Computed values

PBE run on hexagonal magnesium zinc oxide (Mg2ZnO3) (P-6m2), +2.4% [1-100] uniaxial strain, lateral dimensions fixed finished: lowest optical phonon at the zone centre (negative if imaginary) = 99.65 cm⁻¹, mean electronic relative permittivity = 3.580, long-wavelength refractive index (mean over directions) = 1.892
PBEsol run on tetragonal ordered MgS0.5Se0.5 (P-4m2), -0.8% strain applied along the [001] axis finished: lowest optical phonon at the zone centre (negative if imaginary) = 97.18 cm⁻¹, mean electronic relative permittivity = 4.437, long-wavelength refractive index (mean over directions) = 2.107, birefringence (extraordinary less ordinary index) = 0.000
PET-MAD-S 1.6+D3(BJ) (machine-learned potential) run on hexagonal MoSeS (P-6m2) finished: lowest optical phonon at the zone centre (negative if imaginary) = 13.69 cm⁻¹
PBE+D3(BJ) run on WSTe (P-6m2), +2.4% biaxial strain in the (0001) plane, other dimensions held finished: lowest optical phonon at the zone centre (negative if imaginary) = 27.19 cm⁻¹
SevenNet-l3i5 (machine-learned potential) run on WMoN2 (Pmm2), +1.5% uniaxial strain along [010] finished: lowest optical phonon at the zone centre (negative if imaginary) = 32.85 cm⁻¹
PBE+D3(BJ) run on AuBr (P42/ncm), -2.4% biaxial strain in the (001) plane finished: lowest optical phonon at the zone centre (negative if imaginary) = 21.38 cm⁻¹, mean electronic relative permittivity = 6.791, long-wavelength refractive index (mean over directions) = 2.606
PET-OMat-S (machine-learned potential) run on cubic intermetallic AgAu3 (Pm-3m), lattice fixed to that of CuAu3 finished: lowest optical phonon at the zone centre (negative if imaginary) = 99.11 cm⁻¹
SevenNet-0 (machine-learned potential) run on SnPb4Ge5 (I-4m2) finished: lowest optical phonon at the zone centre (negative if imaginary) = 22.82 cm⁻¹